Calculated properties

polar orthorhombic HfO2 [Pca21], Sr_Hf–V_O complex, charge +1, spin 1/2, on the O site with 3 Hf at a mean 2.10 Å, about C1 symmetry, nucleus: Hf with 7 O at 2.07 to 2.23 Å, 2.07 Å from the atom with the most spin by DD-PBE0 on HSE06 geometries (remark: this charge is never the stable one; the electron may be partly the host's own) => integrated spin magnetization in the atom's Voronoi volume -0.005 electrons
β-Si3N4, Ir_Si, charge -2, spin 1/2, about C1 symmetry, nucleus: Ir with 5 N at 2.01 to 2.43 Å, part of the defect and with the most spin by r2SCAN on HSE06 geometries (remark: the ground state is unsure) => integrated spin magnetization in the atom's Voronoi volume 0.616 electrons
zinc-blende GaAs [F-43m], Ga on As's site next to N on As's site, charge 0, spin 1, about Cs symmetry, nucleus: Ga with 3 As at 2.44 to 2.45 Å and 1 Ga at 2.59 Å, 2.59 Å from the atom with the most spin, mean of 2 alike by r2SCAN on HSE06 geometries (remark: the ground state is unsure) => integrated spin magnetization in the atom's Voronoi volume 0.224 electrons
AlN, Fe_Al, charge 0, spin 5/2, about C3v symmetry, nucleus: Fe with 4 N at 1.95 to 1.97 Å, part of the defect and with the most spin by HSE06 => integrated spin magnetization in the atom's Voronoi volume 4.123 electrons, PAW-sphere s spin population of the atom 0.017 electrons, p-projected spin magnetization within the atom's PAW sphere 0.092 electrons, d-projected spin magnetization within the atom's PAW sphere 3.924 electrons
4H-SiC, As_Si–Be_Si complex, 4H polytype, charge 0, spin 1/2, on the hexagonal site of Si and the quasi-cubic site of Si, about C1 symmetry, nucleus: Si with 4 C at 1.86 to 1.90 Å, 1.86 Å from the atom with the most spin, the 3rd highest in isotropic coupling's size of 3 such by HSE06 => integrated spin magnetization in the atom's Voronoi volume 0.004 electrons, PAW-sphere s spin population of the atom -0.003 electrons, p-projected spin magnetization within the atom's PAW sphere -0.007 electrons, d-projected spin magnetization within the atom's PAW sphere 0.009 electrons
α-Al2O3 [R-3c], Ru_Al, charge -2, spin 1/2, about C1 symmetry, nucleus: Ru with 6 O at 2.10 to 2.30 Å, part of the defect and with the most spin by HSE06 (remark: this charge is never the stable one) => integrated spin magnetization in the atom's Voronoi volume 0.811 electrons, PAW-sphere s spin population of the atom 0.005 electrons, p-projected spin magnetization within the atom's PAW sphere 0.001 electrons, d-projected spin magnetization within the atom's PAW sphere 0.784 electrons
Si, Au_Si–Ga_Si complex, charge 0, spin 1, about C3v symmetry, nucleus: Si with 4 Si at 2.34 to 2.36 Å, 3.91 Å from the atom with the most spin, mean of 6 alike by r2SCAN on HSE06 geometries (remark: the ground state is unsure) => integrated spin magnetization in the atom's Voronoi volume 0.035 electrons
zircon-type HfSiO4, F_O–N_O complex, charge +1, spin 1/2, about Cs symmetry, nucleus: Hf with 6 O at 2.03 to 2.23 Å, 1 N at 2.28 Å and 1 F at 2.31 Å, 2.28 Å from the atom with the most spin by DD-PBE0 on HSE06 geometries => integrated spin magnetization in the atom's Voronoi volume -0.011 electrons
InP, S_P–V_P complex, charge +1, spin 1/2, about C1 symmetry, nucleus: P with 4 In at 2.54 to 2.58 Å, 6.43 Å from the atom with the most spin by PBEsol on HSE06 geometries (remark: this charge is never the stable one) => integrated spin magnetization in the atom's Voronoi volume 0.049 electrons
zinc-blende GaP [F-43m], Ga on P's site, charge -1, spin 1/2, about Cs symmetry, nucleus: Ga with 1 Ga at 2.36 Å and 3 P at 2.36 to 2.40 Å, 2.36 Å from the atom with the most spin, mean of 2 alike by PBEsol on HSE06 geometries => integrated spin magnetization in the atom's Voronoi volume 0.034 electrons
HfZrO4 [Pc], Y_Hf–H_i complex, polar orthorhombic phase, Hf and Zr in alternate (001) planes, charge -1, spin 1/2, about C1 symmetry, nucleus: Hf with 7 O at 2.06 to 2.20 Å, 3.38 Å from the atom with the most spin by HSE06 (remark: this charge is never the stable one) => integrated spin magnetization in the atom's Voronoi volume 0.041 electrons, p-projected spin magnetization within the atom's PAW sphere 0.001 electrons, d-projected spin magnetization within the atom's PAW sphere 0.036 electrons
rutile SnO2 [P42/mnm], Zn_Sn–V_O complex, charge +1, spin 1/2, about Cs symmetry, nucleus: Sn with 6 O at 2.02 to 2.15 Å, 2.15 Å from the atom with the most spin by r2SCAN on HSE06 geometries => integrated spin magnetization in the atom's Voronoi volume -0.007 electrons
alpha-quartz SiO2 [P3221], N on O's site next to interstitial Na, charge +1, spin 1/2, about C1 symmetry, nucleus: Si with 3 O at 1.60 to 1.61 Å and 1 N at 1.73 Å, 1.73 Å from the atom with the most spin by PBEsol on HSE06 geometries => integrated spin magnetization in the atom's Voronoi volume 0.005 electrons
A-type La2O3, Al_La–V_O complex, charge +1, spin 1/2, on the O site with 6 La at a mean 2.73 Å, about Cs symmetry, nucleus: La with 6 O at 2.34 to 2.70 Å, with the most spin by HSE06 => integrated spin magnetization in the atom's Voronoi volume 0.180 electrons, PAW-sphere s spin population of the atom 0.005 electrons, p-projected spin magnetization within the atom's PAW sphere 0.013 electrons, d-projected spin magnetization within the atom's PAW sphere 0.028 electrons, atomic f spin population ρ_f (PAW sphere) 0.008 electrons
tetragonal SrTiO3, Cr_Ti, charge 0, spin 1, about C1 symmetry, nucleus: Cr with 6 O at 1.80 to 2.01 Å, part of the defect and with the most spin by PBEsol on HSE06 geometries (remark: some of the distortion may be the host's own) => integrated spin magnetization in the atom's Voronoi volume 1.731 electrons
bixbyite In2O3, Mo_In, charge +2, spin 1/2, on the In site with 6 O at a mean 2.19 Å, about C2 symmetry, nucleus: Mo with 6 O at 1.87 to 2.19 Å, part of the defect and with the most spin by r2SCAN on HSE06 geometries => integrated spin magnetization in the atom's Voronoi volume 0.794 electrons